Calculated properties

crystal & space group & system & functional & remark & result \\
\hline
HfBa2Se4 & P2_1/m, No. 11 & - & HSE06 hybrid DFT & - & E_form -1.9 eV atom⁻¹ \\
BeCs2O2 & C2/m, No. 12 & H_i (q = 0), 30-atom supercell, elemental reference states & DFT (PBEsol) & doubtful & E_f 1.3 eV \\
RuLaNAs & P4/nmm, No. 129 & (100) surface, 4.0 Å slab & HSE06 hybrid DFT & - & calculated bandgap energy 0.0 eV \\
tetragonal VLaO4 & - & Au_V, sublattice concentration 1/6 & r2SCAN+D3(BJ) & - & substitution energy E_sub 12.7 eV \\